Calculated properties

When Ni substituting for Co (site 2 of 2) in TaWCo₆ in P6̄m2 (under +0.75% of biaxial strain in the (0001) plane, 5.56% Ni) is calculated with DFT-PBE, the DOS near E_F (about ±0.4 eV) is 0.875 states/eV per atom.
When a neutral W vacancy (site 3 of 3) in NbW3S4Se4 in P3m1 (36-atom cell) is calculated with DFT-PBE, the DOS near E_F (about ±0.4 eV) is 0.401 states/eV per atom.
When LaAl₂Pb₂ in P3̄m1 is calculated with DFT-PBE, the DOS near E_F (about ±0.4 eV) is 0.486 states/eV per atom.
When Pd substituting for Ir in fcc Ir in Fm-3m (1 in 27) is calculated with DFT-PBE, the DOS near E_F (about ±0.4 eV) is 0.985 states/eV per atom.
We ran DFT-PBEsol on GaAl₂ in P3̄m1 (remark: doubtful) and found that its DOS near E_F (about ±0.4 eV) is 0.316 states/eV per atom.
We ran WC on Pb3CdSn2Se6 in Cmmm and found that its DOS near E_F (about ±0.4 eV) is 0.079 states/eV per atom.
When vanadium substituting for W in tetragonal tungsten disilicide (11.1% V) is calculated with MS2, the DOS near E_F (about ±0.4 eV) is 0.175 states/eV per atom.
When S substituting for Br in CuBrI in P-4m2 (1 in 8) is calculated with PBE+D3(BJ), the DOS near E_F (about ±0.4 eV) is 0.963 states/eV per atom.